Q: What does SCAN+rVV10 give for rhombohedral In2Ga3Al2P7 (R3m) (in the In2Ga3Al2As7 lattice)?
A: The theoretical minimum direct energy gap is 0.773 eV.

Task: estimate the DFT (LDA) result for hexagonal PbZnSSe (P6_3mc) (remark: doubtful).
Answer: directionally averaged hole effective mass (harmonic mean) 0.541 m_0

Task: estimate the DFT-r2SCAN result for TaNi6Sn (P4/mmm).
Answer: cell parameter a 3.665 Å, c-axis lattice parameter 7.313 Å, crystallographic density D_x 11.02 g/cc, average distance from each atom to its closest neighbor 2.555 Å, minimum first-shell coordination distance d_min of Sn 2.592 Å and d_max from Sn to its first coordination shell 2.636 Å

Q: What does evGW0@r2SCAN give for monoclinic BiBr3 (C2/m)?
A: The theoretical band gap is 4.2 eV.

Task: estimate the MACE-MPA-0 (machine-learned potential) result for monoclinic PtNiAl2 (Cm) (remark: without LO-TO splitting).
Answer: top zone-centre optical mode 343 1/cm

Q: What does DFT-r2SCAN give for Zr2Ti2AsSb (I4mm)?
A: The crystallographic density D_x is 6.867 g/cc, the average distance from each atom to its closest neighbor is 2.769 Å, the cell parameter a is 3.874 Å, the c-axis lattice parameter is 15.30 Å and the average distance from the As site to its 9 nearest neighbors is 2.775 Å.

Task: estimate the DFT-PBEsol result for rhombohedral GaAlSb2 (R3m).
Answer: atomic volume 29 Å3/atom

Q: What does DFT-PBEsol give for cubic Ba2RhVO6 (Fm-3m) (in the Ba2RhTaO6 lattice) (remark: doubtful: the gap is so narrow that the bands may be crossed or inverted)?
A: The theoretical band gap is 0.1 eV.